{"compound": "ClF₅", "space_group": "Cmc2₁, no. 36", "method": "HSE06+D3(BJ)", "computed band-gap energy [eV]": 5.79}
{"compound": "Zr₃Si₃N₈", "space_group": "R3̄m, no. 166", "method": "DFT-HSE06", "maximum zone-centre phonon frequency ω_max of the modelled cell [cm^-1]": 913.7, "ΔE_mix vs. Fd3̄m Si₃N₄ and Fd3̄m Zr₃N₄ [meV per atom]": 316.6}
{"compound": "PoGa₂S₄", "space_group": "I4/m, no. 87", "method": "DFT (LDA)", "remark": "without LO-TO splitting", "ω_max(Γ) [cm^-1]": 401}
{"compound": "Bi₂EuNa₃S₆", "space_group": "C2/m, no. 12", "method": "DFT-r2SCAN", "νH": 0.277, "polycrystalline longitudinal sound velocity [km/s]": 3.928, "transverse elastic wave velocity in the polycrystal [km/s]": 2.183, "elastic Debye temperature θD [K]": 251.3}
{"compound": "Mn₂OSe", "space_group": "I4̄2d, no. 122", "system": "fixed Zn₂OSe cell", "method": "PET-OMat-S (machine-learned potential)", "lowest zone-center optical phonon frequency (negative if imaginary) [cm^-1]": 52.94}
{"compound": "GaNb₅", "space_group": "P2/m, no. 10", "system": "ε_[100] = -0.75%, uniaxial", "method": "DFT-PBEsol", "remark": "doubtful: it relaxed to a cell whose proportions differ from the given one's by over 8%", "lowest zone-center optical phonon frequency (negative if imaginary) [cm^-1]": 97.55}
{"compound": "ordered Cd₀.₇₅Zn₀.₂₅Se₀.₂₅Te₀.₇₅", "space_group": "R3m, no. 160", "method": "PET-OMAD-S (machine-learned potential)", "remark": "without LO-TO splitting", "ω_max(Γ) [cm^-1]": 212}
{"compound": "IrSF", "space_group": "P3m1, no. 156", "method": "DFT (LDA)", "effective mass of electrons [m0]": 1.43}
{"compound": "Bi₂CuAgBa₂", "space_group": "P6̄m2, no. 187", "method": "DFT-PBEsol", "C33 [GPa]": 49.87, "C44 [GPa]": 24.97, "νH": 0.243, "polycrystalline longitudinal sound velocity [km/s]": 3.134, "transverse elastic wave velocity in the polycrystal [km/s]": 1.826, "elastic Debye temperature θD [K]": 192.1}
{"compound": "Cs₂H₄AsP", "space_group": "Imm2, no. 44", "method": "DFT (LDA)", "atomic volume [A^3/atom]": 20.0}
{"compound": "ordered Si₀.₅Sn₀.₅", "space_group": "P6̄m2, no. 187", "system": "pressure: 1 GPa", "method": "r2SCAN-L", "atomic volume [A^3/atom]": 26.7}
{"compound": "CuV₂", "space_group": "Fmmm, no. 69", "method": "PET-MAD-S 1.6 (machine-learned potential)", "G_Hill [GPa]": 48.95, "polycrystalline Young's modulus (Hill) [GPa]": 133.4, "νH": 0.363, "polycrystalline longitudinal sound velocity [km/s]": 5.601, "transverse elastic wave velocity in the polycrystal [km/s]": 2.597, "elastic Debye temperature θD [K]": 374.1}
{"compound": "Co3CuN", "space_group": "Pm-3m", "method": "PBEsol+SOC", "computed band-gap energy [eV]": 0.00}
{"compound": "MgB₂GeO₆", "space_group": "R3̄, no. 148", "method": "AM05", "ΔEf [eV/atom]": -2.35}
{"compound": "SnCoLa₃", "space_group": "Pm3̄m, no. 221", "system": "+1.6% biaxial strain parallel to (111)", "method": "DFT-PBEsol", "remark": "without LO-TO splitting", "ω_max(Γ) [cm^-1]": 129}
{"compound": "vacancy-ordered double perovskite HfCs₂I₆", "method": "DFT-PBEsol", "ΔEf [eV/atom]": -1.46}